Calculated properties

Formula, Symmetry, System, Theory, Average outward displacement of the defect's nearest neighbors [Å], Largest host-atom relaxation distance [Å]
TiNb2TaC4, P2/m, "neutral Ta vacancy, 32-atom cell", r2SCAN, 0.059, 0.095
La2Ni2In, #127, "neutral Ni vacancy (V(Ni)), 30-atom cell", PBEsol, 0.043, 0.127
ScInZr2N4, #160, "neutral In-on-Zr antisite defect (In(Zr)) (site 1 of 2), 32-atom cell", r2SCAN, -0.003, 0.037
ZrTe2, #164, "neutral Zr vacancy (V(Zr)), 27-atom cell", PBE+D3(BJ), -0.117, 1.038
HfZrSn4S8Se4, #1, "neutral S vacancy (V(S)) (site 8 of 8), 36-atom cell", r2SCAN+D3(BJ), 0.021, 0.678
In2Al3P2As3, #8, "neutral As-on-In antisite defect (As(In)) (next to 3 As and 1 P), 30-atom cell", LDA, -0.002, 0.089
NbAsP, #12, "neutral P-on-As antisite defect (P(As)), 36-atom cell", PBEsol, -0.011, 0.048
WMo3S5Se3, Pm, "neutral Mo vacancy (next to 4 S and 2 Se), 24-atom cell", PBE+D3(BJ), 0.007, 0.401
Ta2TiC3, Immm, "neutral C vacancy (site 2 of 2), 30-atom cell", r2SCAN, 0.095, 0.111
SnSi3, R3, "neutral Sn vacancy (site 3 of 3), 24-atom cell", PBE, -0.599, 1.987
NaYPd10, P6/mmm, "neutral Pd vacancy (8-fold site), 36-atom cell", PBEsol, -0.099, 0.176
AuMnSn, F-43m, "neutral Mn vacancy, 24-atom cell", PBE, 0.031, 0.034